We ran r2SCAN+rVV10 on the reaction Ru(EtCp)2 → C14H17Ru* + H* (by C-H scission; Ru(EtCp)2 = bis(ethylcyclopentadienyl)ruthenium) at a full inhibitor layer of butanethiol (bound by BuSH → C4H9S* + ½ H2; 5.9 per nm²), less one molecule per cell, on bare Mo(110) slab (1.54 nm² cell) (remark: an unconfirmed saddle; the inhibitors move aside, over an unknown barrier) and found that its q_Bader of the reacting C atom at the transition state is -0.22 e and its q_Bader of the reacting H atom at the transition state is -0.21 e. When a Na atom occupying a Ga lattice site (Na_Ga) in zinc-blende gallium monophosphide (charge -2, no free-carrier scattering, 1e20 defects/cm³) is calculated with HSE06 (partly with r2SCAN force constants) + T-matrix and Boltzmann transport (remark: the same calculation in r2SCAN missed its lab check on dopants that give free carriers; the defect's scattering is probably a little low), the phonon thermal conductivity at 300 K with mean free paths limited to 20 nm by boundary scattering is 6.09 W/m·K, the phonon thermal conductivity at 300 K with mean free paths limited to 100 nm by boundary scattering is 12.3 W/m·K and the phonon thermal conductivity at 300 K with mean free paths limited to 1000 nm by boundary scattering is 21.2 W/m·K. We ran rev-vdW-DF2//r2SCAN+rVV10 on the reaction Si2H6 → SiH2(SiH3)* + H* (opening one of the surface's Si-Si bonds) on hydrogen-terminated silicon (110) surface with one H atom on each topmost Si (1.25 nm² cell) (remark: not checked against measurements) and found that its reaction energy from the separated reactants to the adsorbed products is 0.78 eV. When dissociative electron attachment to gas-phase SnH(OH)3 yielding H⁻ and Sn(OH)3 is calculated with PBE0-D3(BJ)//ωB97X-D3(BJ) (remark: not checked against measurements), the 0 K thermochemical limit for the reaction is 2.31 eV. When a C atom (bonded to 3 H and C; C-C 1.53 Å; one of 3 alike) of intact adsorbed SiH3(NiPr2) on bare a-InGaZnO4 (coverage 0.86 per nm²) is calculated with PBEsol ΔSCF on r2SCAN+rVV10 geometries (remark: not checked against measurements; one small patch, and a learned potential made the glass; partly dissociated, with a bond stretched by over 18%; at best metastable, as a reacted form is lower; a bond of the surface opens), the C 1s core-level shift (CLS) from the line of C with bonds to 3 H and to C in gas-phase SiH3(NiPr2) is 0.66 eV. When F on O's site next to a vacancy of O in HfZrO4 (Pc) (polar orthorhombic phase, Hf and Zr in alternate (001) planes, charge 0, spin 1/2, on the O site with 2 Hf and 1 Zr at a mean 2.11 Å and the O site with 2 Hf and 2 Zr at a mean 2.19 Å, about C1 symmetry, nucleus: O with 2 Hf at 2.03 to 2.13 Å and 1 Zr at 2.17 Å, 5.0 Å from the atom with the most spin) is calculated with PBEsol on HSE06 geometries, the isotropic ¹⁷O HFCC is -2.46 MHz, the ¹⁷O dipolar hyperfine coupling T (A∥ = a_iso + 2T) is -0.84 MHz, the ¹⁷O NQCC is 1.36 MHz and the spin-up minus spin-down electron count in the atom's Voronoi cell is 0.006 electrons. We ran B2GP-PLYP-D3(BJ)//ωB97X-D3(BJ) on the C2H2 + H⁺ + 2e⁻ channel in the electron ionization of gas-phase C2H3 (parent molecule: vinyl radical) (remark: not checked against measurements) and found that its 0 K thermochemical limit for the reaction is 15.03 eV. When intermediate 2 of the Si(NH2)(OH)2-NH2 + H3PO4 reaction (Si–N cleavage, aqueous, silicon nitride cluster model) (3 further explicit waters, etchant at 1 mol/L, associative path; at this point: adduct) is calculated with B3LYP-D4/C-PCM, the interatomic distance r(Si-N) for the bond to the departing group is 1.934 Å. When an O atom (bonded to 2 In, 1 Ga and 1 Zn; 2.88 Å from the defect) at an O vacancy holding one H (charge +1; as H on metal; the missing O was bonded to 3 In; nearest metals In at 2.1 Å, In at 2.3 Å, In at 2.6 Å, In at 2.9 Å and In at 3.3 Å) in amorphous In-Ga-Zn-O (In:Ga:Zn = 5:1:6) is calculated with HSE06 on r2SCAN geometries (remark: such values missed their lab check; a learned potential made the glass), the electric quadrupole coupling constant C_Q of the O-17 nucleus is -3.02 MHz. When monoclinic (P21/c) ZrO2 with Y on 3.12% of cation sites and F on 1.56% of anion sites (stress-free, one quasi-random Zr31YO63F cell) is calculated with PBEsol, the mean strain-clamped static permittivity, electronic plus ionic is 20.4, the smallest principal component of the clamped static dielectric tensor is 16.8, the second-largest principal static permittivity at constant strain is 21.3 and the largest principal static dielectric constant at fixed strain is 23.0. We ran ωB97M-V//ωB97X-D3(BJ) on gaseous TiCl3(NH3) (name: amminetrichlorotitanium) and found that its cation energy change on optimisation from the neutral molecule's geometry is -0.45 eV and its ΔE_relax (anion, neutral geometry → anion geometry) is -0.60 eV. We ran rev-vdW-DF2//r2SCAN+rVV10 on the etch step *Ta + *OH + HF(g) → *Ta-F + H2O(g) (HF turning OH into H2O) on amorphous Ta2O5 surface bearing 4.7 OH per square nanometer (at a site with one Ta that starts bonded to O at 1.88, O at 1.93, O at 1.98, O at 2.01, O at 2.02 and O at 2.14 Å, 1.27 nm² cell) (remark: not checked against measurements; a better way to the gas may need less; a higher saddle may lie on the way; one patch of a glass that a learned potential made; the saddle covers only a later part of the step; the surface is metastable, as it has a lower form) and found that its maximum energy increase from any state to any later state along the reaction path, counting desorption is 1.25 eV. We ran PBEsol on rescaled r2SCAN geometries on C trapped at a vacancy of Ni in Ni3Si (Pm-3m) (C next to 5 Ni) (remark: not checked against measurements) and found that its interstitial C–vacancy binding energy without zero-point correction (positive = attractive) is 0.47 eV and its Eb(C–vacancy) for interstitial C (positive = bound, incl. r²SCAN ZPE) is 0.49 eV. We ran r2SCAN on r2SCAN+rVV10 geometries on the reaction Mg-O + H2O → Mg-OH + H-O of one molecule with one Mg-O bond in a-MgAl2O4 (mean over 3 typical bonds) (remark: the same calculation in r2SCAN+rVV10 missed its lab check on reaction energies; a learned potential made the glass; the search is unsure in glasses with a metal; at some sites the attacked bond doesn't fully break) and found that its net reaction energy E_rxn (reference: molecule in vacuum and empty glass matrix, negative values favorable) is 0.76 eV. We ran rev-vdW-DF2 on C2H2 on Si-terminated RhSi(011) (MnP prototype, axes b < a < c) and found that its adsorption zero-point energy difference, adsorbed minus free state is 0.11 eV, its net Bader charge of the adsorbate is -1.37 e, its adsorption-induced work function shift Δφ for a surface area of 1.58 nm² per adsorbate is -0.06 eV and its largest harmonic frequency of the adsorbed species is 3020 cm^-1. When tetrakis(dimethylamido)hafnium adsorbed on a full inhibitor layer of acetylacetone (enol) (bound by Hacac → C5H7O2* + ½ H2; 2.5 per nm²) on bare Ru(0001) slab (1.57 nm² cell) is calculated with r2SCAN+rVV10 (remark: not checked against measurements), the molecular E_ads, negative for exothermic adsorption is -0.98 eV.